DFT results

Mg2Zn2STe3 (Cm) / r²SCAN / V/N: 28.3 A^3/atom